{"compound": "Ba5CrN5", "space_group": "C2/m", "system": "(001) surface, ending in Ba over N, from the bulk band edges", "method": "r2SCAN+rVV10", "ionization energy [eV]": 2.58}
{"compound": "Rb4CaBr6", "space_group": "R-3c", "system": "(01-12) surface, ending in half a plane of Rb over Br, from the bulk band edges", "method": "HSE06", "ionization energy [eV]": 5.70}
{"compound": "FeSn(PO4)2", "space_group": "P21/m", "system": "(001) surface, ending in O over P, from the bulk band edges", "method": "r2SCAN+U", "ionization energy [eV]": 8.43}
{"compound": "InCuSeS(110)", "space_group": "Cc, No. 9", "system": "Cu termination above S, from the bulk band edges", "method": "r²SCAN", "ionization energy [eV]": 5.27}
{"compound": "rutile ZnF2(101)", "system": "F termination above Zn, from the bulk band edges", "method": "HSE06", "ionization energy [eV]": 9.85}
{"compound": "Ga2NiS4(0001)", "space_group": "P-3m1, No. 164", "system": "S termination above Ga, from the bulk band edges", "method": "r2SCAN+rVV10", "ionization energy [eV]": 4.84}
{"compound": "TeO2", "space_group": "Ima2", "system": "(110) surface, ending in O over Te, from the bulk band edges", "method": "HSE06", "ionization energy [eV]": 6.92}
{"compound": "RbYS2", "space_group": "R-3m", "system": "(0001) surface, ending in half a plane of Rb over S, from the bulk band edges", "method": "r2SCAN+rVV10", "ionization energy [eV]": 1.88}